First-principles data

| crystal | space group | case | theory | minimum anti-site pair energy [eV] |
|---|---|---|---|---|
| CaIr2B2 | Fddd | elements: metals | r²SCAN+rVV10 | 3.64 |
| Al3P2Sb | P-4m2 | elements: metals | r²SCAN+rVV10 | 3.47 |
| KNbTe2 (potassium niobium telluride) | R3m | elements: metals | r²SCAN+rVV10 | 4.16 |
| V12Al3C8 (vanadium aluminum carbide) | P6_3/mcm | - | DFT-r2SCAN | 2.58 |